[r²SCAN on r²SCAN+rVV10 geometries] hydroxylated m-HfO2(001) at a bridging OH coverage of 7.6 nm⁻², surface O atom (bonded to H and 2 Hf, and to Ti of the adsorbate; 0.1 Å above the adsorbate-free surface's top heavy atom) beside the adsorbed product of the step O-H* + Ti(OiPr)4 → O-Ti(OiPr)3* + iPrOH, surface coverage 0.95 nm⁻² (remark: the product may have lower forms): Bader charge on O in the ground state = -1.31 e, Bader charge on core-ionised O, counting the hole's positive charge = -1.01 e
[r²SCAN] α-Al2O3, O-Si pair (O_i–Si_Al), q = -3: O Bader charge (one atom, 2.5 Å from the defect center) = -1.64 e, Al Bader charge (one atom, 3.1 Å from the defect center) = 2.50 e, Al Bader charge (one atom, 3.2 Å from the defect center) = 2.45 e, mean Bader charge on 2 O atoms at 3.5 Å from the defect centre = -1.67 e, O Bader charge (one atom, 3.6 Å from the defect center) = -1.67 e, O Bader charge (one atom, 3.8 Å from the defect center) = -1.65 e
[r²SCAN on r²SCAN+rVV10 geometries] bare wurtzite ZnO(10-10), surface O atom (bonded to 2 Zn, and to W of the adsorbate; level with the adsorbate-free surface's top heavy atom) beside the adsorbed product of the step WF5* → WF4* + F* (earlier: WF6 dissociates at its bond to F), coverage 0.75 per nm² (remark: the product may have lower forms; less sure, as electrons probably drifted into a level that the hole pulls down): Bader charge on core-ionised O, counting the hole's positive charge = -0.78 e
[r²SCAN on r²SCAN+rVV10 geometries] hydroxylated monoclinic ZrO2(-111), with 4.5 bridging OH per nm², surface O atom (bonded to 3 Zr, and to Si of the adsorbate; 1.1 Å below the adsorbate-free surface's top heavy atom) beside intact adsorbed SiH2(NHtBu)2, coverage 0.75 per nm² (remark: a bond of the surface opens): Bader charge on O in the ground state = -1.51 e, Bader charge on core-ionised O, counting the hole's positive charge = -0.92 e
[r²SCAN] α-quartz GeO2 (space group P3121), Y on Ge's site next to Y on Ge's site, charge 0: O Bader charge (one atom, 0.7 Å from the defect center) = -1.33 e, Ge Bader charge (one atom, 2.1 Å from the defect center) = 2.48 e, O Bader charge (one atom, 2.3 Å from the defect center) = -1.31 e, Bader charge on a single O atom at 2.4 Å from the defect centre, the lower of 2 distinct values there = -1.29 e, partial charge q from Bader analysis of one O atom 2.4 Å away from the defect center, the higher in signed value of 2 types there = -0.74 e, O Bader charge (one atom, 3.2 Å from the defect center) = -1.29 e
[r²SCAN on r²SCAN+rVV10 geometries] OH- and H-passivated Ge(100)-2×1 (one of each per dimer, OH lining one side of the row and H the other), surface O atom (bonded to H, and to C of the adsorbate; donating an H bond to O; 0.7 Å above the adsorbate-free surface's top heavy atom) beside reacted hexafluoroacetylacetone (enol) (turned into C5H3F6O3 (with OH from the slab, on Ge)), surface coverage 0.78 nm⁻² (remark: other products may be lower): Bader charge on O in the ground state = -1.26 e, Bader charge on core-ionised O, counting the hole's positive charge = -0.76 e
[r²SCAN] periclase (MgO), Rh on the Mg site (Rh_Mg), q = +1: mean Bader charge on 6 O atoms at 2.1 Å from the defect centre = -1.47 e, mean Bader charge on 9 Mg atoms at 3.0 Å from the defect centre = 1.67 e, mean Bader charge on 2 Mg atoms at 4.2 Å from the defect centre = 1.67 e
[r²SCAN on r²SCAN+rVV10 geometries] Ru(0001), with a full layer of H in fcc hollows, O atom (in a molecule with no bond to the surface; bonded to C and Al) of intact adsorbed AlMe2(OiPr), coverage 0.99 per nm² (remark: at best metastable, as a reacted form is lower): Bader charge on O in the ground state = -1.40 e, Bader charge on core-ionised O, counting the hole's positive charge = -0.80 e, number of electrons gained by the adsorbate on core-hole formation from Bader analysis, which overestimates the charge transfer = 0.26